Calculated properties

AgCu₃Ni₂Sn₂ (C2/m, #12) | r²SCAN | theoretical electronic band gap: 0.0 eV
NbCr (Pm-3m, #221) | r²SCAN | theoretical electronic band gap: 0.0 eV
TlCdSb, (010) film, about 10 Å thick, with In for the outermost Tl | r²SCAN | theoretical electronic band gap: 0.3 eV
Pt₂Sn(100) (I4/mmm, #139), film 7.8 angstroms in thickness | r²SCAN+SOC | theoretical electronic band gap: 0.0 eV
Cs2SiH6 (P-3m1) | LDA | theoretical electronic band gap: 1.7 eV
RhAsTe(010) (P2₁/c, #14), film 6.2 angstroms in thickness | PBEsol (remark: doubtful: the gap is so narrow that the bands may be crossed or inverted) | theoretical electronic band gap: 0.1 eV
ordered Al₀.₂₅In₀.₇₅Br₃ (C2, #5) | HSE06+D3 | theoretical electronic band gap: 3.9 eV
ordered Hf₁.₅Zr₁.₅GaO (Cm, #8) | HSE06 | theoretical electronic band gap: 0.0 eV
yttrium pyrogermanate (C2/m, #12) | HSE06 | theoretical electronic band gap: 5.9 eV
ScZrIn(10-10) (P6₃/mmc, #194), film 8.6 angstroms in thickness | HSEsol+SOC | theoretical electronic band gap: 0.0 eV
PtCu₅ (C2/m, #12) | LDA | theoretical electronic band gap: 0.0 eV
ordered In₀.₅Al₂.₅PBi₂ (P1, #1) | r²SCAN | theoretical electronic band gap: 0.0 eV